Simulation summary

- VIn2ZnO6 (space group No. 1), evaluated at temperature T = 600 K: r2SCAN+U κ_L,a 3.0 W/(m·K), lattice thermal conductivity along the b axis 3.0 W/(m·K), c-axis lattice thermal conductivity 2.9 W/(m·K)
- ZnBa2N2 (space group No. 139), evaluated at temperature T = 300 K: r2SCAN κ_L,a 2.6 W/(m·K), lattice thermal conductivity along the b axis 2.6 W/(m·K), c-axis lattice thermal conductivity 3.2 W/(m·K)
- CaNi2FeP3O12 (space group No. 74), evaluated at temperature T = 600 K: r2SCAN+U κ_L,a 1.8 W/(m·K), lattice thermal conductivity along the b axis 1.9 W/(m·K), c-axis lattice thermal conductivity 2.2 W/(m·K)
- CaZrO3 (calcium zirconate) (space group No. 148), evaluated at temperature T = 600 K: r2SCAN κ_L,a 5.5 W/(m·K), lattice thermal conductivity along the b axis 5.5 W/(m·K), c-axis lattice thermal conductivity 4.1 W/(m·K)
- BeCr2O4 (beryllium chromite) (space group No. 62), evaluated at temperature T = 600 K: r2SCAN+U κ_L,a 16 W/(m·K), lattice thermal conductivity along the b axis 20 W/(m·K), c-axis lattice thermal conductivity 21 W/(m·K)
- AgIn4AlSe8 (space group P-42m), at 300 K: r2SCAN+rVV10 κ_lat 1.7 W/(m·K), phonon thermal conductivity of the isotopically pure crystal 1.7 W/(m·K), lattice thermal conductivity of a polycrystal with 100 nm grains 1.2 W/(m·K), lattice thermal diffusivity 1.2 mm²/s, isochoric heat capacity Cv 1.42 MJ/(m³ K), mode-heat-capacity-weighted average anharmonic linewidth as a percentage of frequency 2.2
- LiLa2SbO6 (space group P21/c), at 300 K: r2SCAN κ_lat 2.6 W/(m·K), phonon thermal conductivity of the isotopically pure crystal 2.6 W/(m·K), lattice thermal conductivity of a polycrystal with 100 nm grains 2.0 W/(m·K), lattice thermal diffusivity 1.0 mm²/s, isochoric heat capacity Cv 2.57 MJ/(m³ K), mode-heat-capacity-weighted average anharmonic linewidth as a percentage of frequency 3.7
- TiBaGe2O7 (space group No. 5), evaluated at temperature T = 600 K: r2SCAN κ_lat 1.9 W/(m·K), phonon thermal conductivity of the isotopically pure crystal 1.9 W/(m·K), lattice thermal conductivity of a polycrystal with 100 nm grains 1.8 W/(m·K), lattice thermal diffusivity 0.68 mm²/s, isochoric heat capacity Cv 2.84 MJ/(m³ K), mode-heat-capacity-weighted average anharmonic linewidth as a percentage of frequency 5.4